H₃PO₄ attack on a Si(NH₂)₃-NHSi(CH₃)₃ cluster representing SiCN with Si–N bond rupture in aqueous medium, 3 additional explicit H₂O, etchant at 1 mol L⁻¹, associative reaction path
functional: ωB97M-V/SMD//B3LYP-D4
remark: this method missed its lab check
electronic energy of the sixth intermediate relative to the separated reactants (adduct): -186.7 kJ/mol
electronic energy of the seventh transition state relative to the separated reactants (H transfer): -149.6 kJ/mol
electronic energy of the seventh intermediate relative to the separated reactants (adduct): -212.2 kJ/mol
electronic energy of the eighth transition state relative to the separated reactants (H transfer): -167.5 kJ/mol
electronic energy of the eighth intermediate relative to the separated reactants (adduct): -177.4 kJ/mol
electronic energy of the ninth transition state relative to the separated reactants (Si-N breaks): -143.6 kJ/mol

rupture of the Si–N linkage of Si(NH₂)₃–NHSi(OH)₃ (a molecular model of silicon nitride) by HF and H₃O⁺ acting together in water, associative mechanism, 3 additional explicit waters, preformed etchant complex at 1 mol/L
functional: ωB97M-V/SMD//B3LYP-D4
remark: this method missed its lab check
electronic energy of the sixth intermediate relative to the separated reactants (adduct): -253.6 kJ/mol
electronic energy of the seventh transition state relative to the separated reactants (H transfer): -223.1 kJ/mol
electronic energy of the seventh intermediate relative to the separated reactants (adduct): -225.8 kJ/mol
electronic energy of the eighth transition state relative to the separated reactants (Si-N breaks): -203.2 kJ/mol
electronic energy ΔE of the product complex referenced to the free reactants: -286.2 kJ/mol

Si–N bond-breaking reaction between H₂SO₄ and Si(NH₂)₃-NHSiH₃ (silicon nitride in the cluster approximation) under aqueous conditions, associative mechanism, 3 additional explicit waters, preformed etchant complex at 1 mol/L
functional: ωB97M-V/SMD//B3LYP-D4
remark: this method missed its lab check
electronic energy of the sixth intermediate relative to the separated reactants (adduct): -184.9 kJ/mol
electronic energy of the seventh transition state relative to the separated reactants (Si-N breaks): -158.2 kJ/mol
electronic energy ΔE of the product complex referenced to the free reactants: -199.0 kJ/mol